Computed values

GaN (11-20), 11.1 Å thin film by SevenNet-l3i5 (machine-learned potential) → surface energy per unit area 1.6 J/m²
Ti2Ag (space group I4/mmm), (001) surface, 6.0 Å film by PET-MAD-S 1.6 (machine-learned potential) → surface energy per unit area 3.1 J/m²
orthorhombic tridymite (O2Si) (space group C222_1), (110) surface plane, 4.4 Å thin film by DFT (LDA) (remark: doubtful: it includes the strain energy of another functional's geometry) → surface energy per unit area 0.7 J/m² [experimental value: O2Si (amorphous): mean surface energy = 0.259 J/m² (296 K, surface in air, HF solution calorimetry)]
tetragonal Si2W (001), 7.9 Å thin film by PET-OMat-S (machine-learned potential) → surface energy per unit area 2.3 J/m²
hcp Al (11-20), 4.3 Å thin film by EAM (force field) → surface energy per unit area 1.0 J/m² [experimental value: Al (Fm-3m): mean surface energy = 1.14 J/m² (at 23-32% of melting temperature, possibly oxidized surface, void annealing)]
C3Hf4N2Nb (010) (space group Imm2), 6.8 Å thin film by DFT-PBEsol → surface energy per unit area 1.8 J/m²
GaNbSi2 (001) (space group P2_1), 10.0 Å thin film by MACE-MPA-0 (machine-learned potential) → surface energy per unit area 0.9 J/m²
Be2Na2O3 (001) (space group P2_1/c), 7.4 Å thin film by DFT-PBEsol → surface energy per unit area 0.8 J/m²
InGa3C3 (space group P-6m2), (11-20) surface, 5.2 Å film by WC (remark: doubtful: it includes the strain energy of another functional's geometry) → surface energy per unit area 1.6 J/m²
Al3CuTi (11-20) (space group P3m1), 4.2 Å thin film by DFT-PBE (remark: doubtful: it includes the strain energy of another functional's geometry) → surface energy per unit area 1.2 J/m²
C5Ta4W (010) (space group Immm), 6.6 Å thin film by DFT-PBE (remark: doubtful: it includes the strain energy of another functional's geometry) → surface energy per unit area 1.6 J/m²
AlAsGaSb (11-20) (space group P3m1), 6.3 Å thin film by PET-OMAD-S (machine-learned potential) → surface energy per unit area 0.6 J/m²
D019 AlZr3 (0001), 10.0 Å thin film by PET-OMAD-S (machine-learned potential) → surface energy per unit area 1.6 J/m²
Nb2As3P (space group Cm), (010) surface, 10.0 Å film by r2SCAN+D3(BJ) → surface energy per unit area 2.0 J/m²
monoclinic HfO2 (010) (space group P2_1/c), 5.2 Å thin film by DFT-r2SCAN (remark: doubtful: it includes the strain energy of another functional's geometry) → surface energy per unit area 2.8 J/m²
O4SiTi (010) (space group Cmmm), 9.5 Å thin film by DFT-PBEsol → surface energy per unit area 1.3 J/m²
alpha-quartz BeF2 (space group P3121), (0001) surface, 8.8 Å film by DFT-PBE → surface energy per unit area 0.8 J/m²
AlMn (110) (space group P4/mmm), 7.7 Å thin film by DFT-PBEsol → surface energy per unit area 2.2 J/m²
TaAl (space group P-6m2), (11-20) surface, 5.9 Å film by DFT-PBE → surface energy per unit area 2.0 J/m²
Nb (110), 4.7 Å thin film by EAM (force field) → surface energy per unit area 2.0 J/m² [experimental value: Nb (Im-3m): mean surface energy = 2.1 J/m² (high temperature, printed temperature unit doubtful)]
HfN2Zr (110) (space group P4/mmm), 4.6 Å thin film by DFT-PBEsol (remark: doubtful: it includes the strain energy of another functional's geometry) → surface energy per unit area 1.8 J/m²
HfSi2Zr (010) (space group Pmc2_1), 5.2 Å thin film by DFT-r2SCAN (remark: doubtful: it includes the strain energy of another functional's geometry) → surface energy per unit area 2.4 J/m²
TaNbSe3 (space group P21/m), (010) surface, 5.2 Å film by PET-MAD-S 1.6 (machine-learned potential) → surface energy per unit area 0.8 J/m²
Bi2GaIn (001) (space group P4_2/nmc), 9.9 Å thin film by DFT-PBE → surface energy per unit area 0.2 J/m²
half-Heusler PdSbSc (110), 4.4 Å thin film by WC (remark: doubtful: it includes the strain energy of another functional's geometry) → surface energy per unit area 1.3 J/m²
α-quartz GeO2 (0001) (space group P3_221), 7.6 Å thin film by DFT-r2SCAN → surface energy per unit area 1.0 J/m²
Rh (space group Fm-3m), (111) surface, 8.8 Å film by DFT-r2SCAN → surface energy per unit area 2.3 J/m²
Al5Cd (001) (space group P2/m), 7.2 Å thin film by DFT (LDA) (remark: doubtful: it includes the strain energy of another functional's geometry) → surface energy per unit area 0.9 J/m²
B2 CoAl (space group Pm-3m), (110) surface, 7.9 Å film by DFT-PBEsol (remark: doubtful: it includes the strain energy of another functional's geometry) → surface energy per unit area 2.4 J/m²
Pb2SSe (110) (space group P4/mmm), 12.2 Å thin film by MACE-MPA-0 (machine-learned potential) → surface energy per unit area 0.1 J/m²
Al3P2As (space group P3m1), (11-20) surface, 7.8 Å film by DFT-PBEsol → surface energy per unit area 0.9 J/m²
Cs2PtCl3I3 (space group R3m), (11-20) surface, 12.1 Å film by DFT-PBEsol (remark: doubtful: it includes the strain energy of another functional's geometry) → surface energy per unit area 0.1 J/m²